the aqueous cleavage of the Si-Ge bond of Si(OH)3-GeH3 (a cluster model of SiGe) by F⁻ (3 further explicit waters, etchant at 1 mol/L, associative path) was studied in PBE0-D3(BJ)/SMD//B3LYP-D4 (remark: this method missed its lab check; ωB97M-V's barriers for Ge and SiGe are far above those from measured etch rates), where its Δ‡G at 25 °C (greatest increase from the reactants or any preceding local minimum) equals 41.1 kJ/mol and its lg(k/s⁻¹) per bond from Eyring theory at 25 °C and c(etchant) = 1 mol/L equals 5.6.
Within PBE0-D3(BJ)/SMD//B3LYP-D4, aqueous Ge–Ge bond scission in the Ge model cluster Ge(GeH₃)(OH)₂–GeH₃ by NH₃ (3 additional explicit water molecules, 1 M etchant, direct pathway without adduct formation) (remark: this method missed its lab check; ωB97M-V's barriers for Ge and SiGe are far above those from measured etch rates) is found to have a Δ‡G at 25 °C (greatest increase from the reactants or any preceding local minimum) of 122.7 kJ/mol and a lg(k/s⁻¹) per bond from Eyring theory at 25 °C and c(etchant) = 1 mol/L of -8.7.
Within r2SCAN-D4/SMD//B3LYP-D4, the oxidation of the Ge–Ge bond in the germanium cluster model GeH(GeH₃)₂–GeH₃ by peracetic acid in aqueous solution (oxidation by a one-step mechanism, 1 mol dm⁻³ etchant, 3 explicit water molecules added) (remark: this method missed its lab check; B3LYP-D4 and ωB97M-V disagree, so the saddle may be misplaced; ωB97M-V's barriers for Ge and SiGe are far above those from measured etch rates) is found to have a Δ‡G at 25 °C (greatest increase from the reactants or any preceding local minimum) of 90.3 kJ/mol and a lg(k/s⁻¹) per bond from Eyring theory at 25 °C and c(etchant) = 1 mol/L of -3.0.
acid-assisted (H₃O⁺) Si–N bond breaking by H2O at SiF₂-NH in the Si3N4 model ring SiF₂NH(SiH₂NH)₂ in aqueous medium (extra explicit H2O: 3, etchant: 1 M, path: second alternative to the lowest found, mechanism: associative) was studied in ωB97M-V/SMD//B3LYP-D4 (remark: this method missed its lab check; rough, as a constrained structure stands in for a saddle; ωB97M-V's Si-N barriers are far below those from measured etch rates), where its Δ‡G at 25 °C (greatest increase from the reactants or any preceding local minimum) equals 67.5 kJ/mol.
Within DLPNO-CCSD(T)/CBS//B3LYP-D4 plus ωB97M-V/SMD solvation, the breaking of the B–F bond of [B(OH)₂F-F]⁻(aq) by a water molecule with the aid of HF (3 extra explicit H2O, [etchant] = 1 M, dissociative mechanism) (remark: this method missed its lab check) is found to have a Δ‡G at 25 °C (greatest increase from the reactants or any preceding local minimum) of 70.1 kJ/mol and a lg(k/s⁻¹) per bond from Eyring theory at 25 °C and c(etchant) = 1 mol/L of 0.5.
Within LC-ωPBE-D3(BJ)/SMD//B3LYP-D4, the aqueous cleavage of the Si-O bond of Si(OH)3-OHf(OH)3 (a cluster model of a silicate of Hf) by H3PO4 (3 further explicit waters, etchant at 1 mol/L, associative path) (remark: this method missed its lab check; the metal has fewer neighbors than in many solids, so may react far more easily than its film; the metal may hold too few waters; forms with a further bridge, which can be much lower, were left out) is found to have a Δ‡G at 25 °C (greatest increase from the reactants or any preceding local minimum) of 62.7 kJ/mol and a lg(k/s⁻¹) per bond from Eyring theory at 25 °C and c(etchant) = 1 mol/L of 1.8.
the aqueous oxidation of the Si-H bond of Si-H at a corner of a ten-atom cage cut from silicon and capped with H, as on a (111) face (a cluster model of silicon) by peracetic acid (oxidation by a one-step mechanism, 1 mol dm⁻³ etchant, 3 explicit water molecules added) was studied in ωB97M-V/SMD//B3LYP-D4 (remark: this method missed its lab check; B3LYP-D4 and ωB97M-V disagree, so the saddle may be misplaced; probably too high, as this functional overestimates saddles with a long O-O bond), where its Δ‡G at 25 °C (greatest increase from the reactants or any preceding local minimum) equals 138.6 kJ/mol, its lg(k/s⁻¹) per bond from Eyring theory at 25 °C and c(etchant) = 1 mol/L equals -11.5 and its base-10 logarithm of the second-order rate constant per bond in L/(mol·s) from the Eyring equation at 25 °C and infinite dilution equals -11.5.
Within LC-ωPBE-D3(BJ)/SMD//B3LYP-D4, the aqueous cleavage of the Si-O bond of SiF3-OSO2OH (a cluster model of SiO2 in sulfuric acid) by water (in neat water with 3 additional explicit waters, associative route) (remark: this method missed its lab check) is found to have a Δ‡G at 25 °C (greatest increase from the reactants or any preceding local minimum) of 19.4 kJ/mol and a log₁₀(k_TST/s⁻¹) per bond (pure H₂O, 25 °C) of 9.4.
the aqueous cleavage of the Si-N bond of Si(OH)2F-NHSiH3 (a cluster model of silicon nitride) by HF (3 further explicit waters, etchant at 1 mol/L, associative path) was studied in PBE0-D3(BJ)/SMD//B3LYP-D4 (remark: this method missed its lab check; ωB97M-V's Si-N barriers are far below those from measured etch rates), where its Δ‡G at 25 °C (greatest increase from the reactants or any preceding local minimum) equals 41.6 kJ/mol and its lg(k/s⁻¹) per bond from Eyring theory at 25 °C and c(etchant) = 1 mol/L equals 5.5.
Within r2SCAN-D4/SMD//B3LYP-D4, the aqueous cleavage of the Al-F bond of AlF2(H2O)3-F by F⁻ (1 M etchant, 3 more waters treated explicitly, bond from the metal to the incoming group forms first) (remark: this method missed its lab check; ωB97M-V's barriers on metals are below measured ones) is found to have a Δ‡G at 25 °C (greatest increase from the reactants or any preceding local minimum) of 41.7 kJ/mol and a lg(k/s⁻¹) per bond from Eyring theory at 25 °C and c(etchant) = 1 mol/L of 5.5.
Within LC-ωPBE-D3(BJ)/SMD//B3LYP-D4, the cleavage of the Si–Si bond in the Si cluster model Si(OH)₃-SiH₃ by aqueous HF₂⁻ (1 M etchant, 4 more waters treated explicitly, associative channel) (remark: this method missed its lab check) is found to have a Δ‡G at 25 °C (greatest increase from the reactants or any preceding local minimum) of 72.2 kJ/mol and a lg(k/s⁻¹) per bond from Eyring theory at 25 °C and c(etchant) = 1 mol/L of 0.2.
Within DLPNO-CCSD(T)/CBS//B3LYP-D4 plus ωB97M-V/SMD solvation, the aqueous etch step in which H2O, aided by the F⁻ ion, breaks the Si-O bond of the SiO₂ model cluster Si(OH)F₂-OSiH₃ (1 M etchant, 3 more waters treated explicitly, associative channel) (remark: this method missed its lab check) is found to have a free energy of activation ΔG_act (25 °C, max. rise from reactants or any prior minimum, even off-path) of 63.8 kJ/mol and a lg(k/s⁻¹) per bond from Eyring theory at 25 °C and c(etchant) = 1 mol/L of 1.6.
Within PBE0-D3(BJ)/SMD//B3LYP-D4, the aqueous cleavage of the Al-O bond of Al(OH)2(H2O)-OAl(OH)2(H2O) (a cluster model of Al2O3) by H2PO4⁻ (3 further explicit waters, etchant at 1 mol/L, an alternative to the lowest path found, a path on which the metal first binds the new group) (remark: this method missed its lab check; the metal has fewer neighbors than in many solids, so may react far more easily than its film; the metal may hold too few waters; ωB97M-V's barriers on metals are below measured ones; forms with a further bridge, which can be much lower, were left out) is found to have a Δ‡G at 25 °C (greatest increase from the reactants or any preceding local minimum) of 41.9 kJ/mol.
the wet-etch step in which aqueous OH⁻ breaks the Si-O bond of SiH₂(OH)-OSiH₃ (a cluster representing HSQ) (1 M etchant, 3 more waters treated explicitly, associative channel) was studied in DLPNO-CCSD(T)/CBS//B3LYP-D4 plus ωB97M-V/SMD solvation (remark: this method missed its lab check), where its Δ‡G at 25 °C (greatest increase from the reactants or any preceding local minimum) equals 55.3 kJ/mol and its lg(k/s⁻¹) per bond from Eyring theory at 25 °C and c(etchant) = 1 mol/L equals 3.1.
the aqueous cleavage of the Si-O bond of Si(OH)2-O in the ring Si(OH)2O(Si(OH)2O) (a cluster model of strained SiO2) by F⁻ (1 M etchant, 3 more waters treated explicitly, associative channel) was studied in PBE0-D3(BJ)/SMD//B3LYP-D4 (remark: this method missed its lab check), where its Δ‡G at 25 °C (greatest increase from the reactants or any preceding local minimum) equals 29.5 kJ/mol and its lg(k/s⁻¹) per bond from Eyring theory at 25 °C and c(etchant) = 1 mol/L equals 7.6.
Within LC-ωPBE-D3(BJ)/SMD//B3LYP-D4, the aqueous cleavage of the Si-O bond of Si(OH)2-O in the ring Si(OH)2O(Si(OH)2O) (a cluster model of strained SiO2) by OH⁻ (3 further explicit waters, etchant at 1 mol/L, an alternative to the lowest path found, associative path) (remark: this method missed its lab check) is found to have a Δ‡G at 25 °C (greatest increase from the reactants or any preceding local minimum) of 40.3 kJ/mol.
the aqueous cleavage of the Si-N bond of Si(NH2)2F-NH2 (a cluster model of silicon nitride) by HF (3 further explicit waters, etchant at 1 mol/L, associative path) was studied in PBE0-D3(BJ)/SMD//B3LYP-D4 (remark: this method missed its lab check; ωB97M-V's Si-N barriers are far below those from measured etch rates), where its Δ‡G at 25 °C (greatest increase from the reactants or any preceding local minimum) equals 30.4 kJ/mol and its lg(k/s⁻¹) per bond from Eyring theory at 25 °C and c(etchant) = 1 mol/L equals 7.5.
Within PBE0-D3(BJ)/SMD//B3LYP-D4, the Sn-O bond-breaking step in wet etching of a tin-oxo resist by aqueous H₂SO₄ (cluster model Sn(CH₃)(OH)₂-OSn(OH)₂CH₃) (with 3 extra waters treated explicitly, 1 mol L⁻¹ preassembled etchant, metal first coordinates the incoming group) (remark: this method missed its lab check; the metal has fewer neighbors than in many solids, so may react far more easily than its film; the metal may hold too few waters; ωB97M-V's barriers on metals are below measured ones; forms with a further bridge, which can be much lower, were left out) is found to have a Δ‡G at 25 °C (greatest increase from the reactants or any preceding local minimum) of 25.1 kJ/mol and a log10 of the Eyring rate constant per bond (s⁻¹) at 25 °C and 1 M preassociated etchant of 8.4.
Within r2SCAN-D4/SMD//B3LYP-D4, the Ge–Ge bond-breaking reaction between HF₂⁻ and GeH(GeH₃)(SiH₃)-GeH₃, a cluster model for SiGe, in water (3 additional explicit water molecules, 1 M etchant, direct pathway without adduct formation) (remark: this method missed its lab check; ωB97M-V's barriers for Ge and SiGe are far above those from measured etch rates) is found to have a Δ‡G at 25 °C (greatest increase from the reactants or any preceding local minimum) of 149.9 kJ/mol and a lg(k/s⁻¹) per bond from Eyring theory at 25 °C and c(etchant) = 1 mol/L of -13.5.
Within PBE0-D3(BJ)/SMD//B3LYP-D4, the aqueous cleavage of the Ge-Si bond of GeH2(SiH3)-SiH3 (a cluster model of SiGe) by HF with H3O⁺ (3 further explicit waters, etchant at 1 mol/L, its parts already together, direct path with no adduct) (remark: this method missed its lab check; ωB97M-V's barriers for Ge and SiGe are far above those from measured etch rates) is found to have a Δ‡G at 25 °C (greatest increase from the reactants or any preceding local minimum) of 242.6 kJ/mol and a log10 of the Eyring rate constant per bond (s⁻¹) at 25 °C and 1 M preassociated etchant of -29.7.
Within ωB97M-V/SMD//B3LYP-D4, aqueous acid attack by H₃O⁺ on cluster-modeled GaP (Ga(OH)₂(H₂O)-PH₂) with hydrolytic Ga-P bond rupture (with 2 extra water molecules treated explicitly, 1 mol L⁻¹ etchant, via hydrolysis) (remark: this method missed its lab check; the metal has fewer neighbors than in many solids, so may react far more easily than its film; the metal may hold too few waters; ωB97M-V's barriers on metals are below measured ones) is found to have a Δ‡G at 25 °C (greatest increase from the reactants or any preceding local minimum) of 70.6 kJ/mol and a lg(k/s⁻¹) per bond from Eyring theory at 25 °C and c(etchant) = 1 mol/L of 0.4.
Within r2SCAN-D4/SMD//B3LYP-D4, the aqueous cleavage of the Si-N bond of Si(OH)3-NHBH2 (a cluster model of SiBN) by OH⁻ (3 further explicit waters, etchant at 1 mol/L, associative path) (remark: this method missed its lab check; ωB97M-V's Si-N barriers are far below those from measured etch rates) is found to have a Δ‡G at 25 °C (greatest increase from the reactants or any preceding local minimum) of 73.3 kJ/mol and a lg(k/s⁻¹) per bond from Eyring theory at 25 °C and c(etchant) = 1 mol/L of -0.1.
the cleavage of the Si–Si bond in the Si cluster model SiF₃-SiH₃ by aqueous HF₂⁻ (1 M etchant, 3 more waters treated explicitly, associative channel) was studied in DLPNO-CCSD(T)/CBS//B3LYP-D4 plus ωB97M-V/SMD solvation (remark: this method missed its lab check), where its Δ‡G at 25 °C (greatest increase from the reactants or any preceding local minimum) equals 66.7 kJ/mol and its lg(k/s⁻¹) per bond from Eyring theory at 25 °C and c(etchant) = 1 mol/L equals 1.1.
Within ωB97M-V/SMD//B3LYP-D4, the cleavage of the Si–O bond by aqueous F⁻ in the Si(OH)F₂-OSi(OH)₃ cluster model of SiO₂ (1 M etchant, 3 more waters treated explicitly, associative channel) (remark: this method missed its lab check) is found to have a Δ‡G at 25 °C (greatest increase from the reactants or any preceding local minimum) of 71.3 kJ/mol, a lg(k/s⁻¹) per bond from Eyring theory at 25 °C and c(etchant) = 1 mol/L of 0.3 and a base-10 logarithm of the second-order rate constant per bond in L/(mol·s) from the Eyring equation at 25 °C and infinite dilution of 5.4.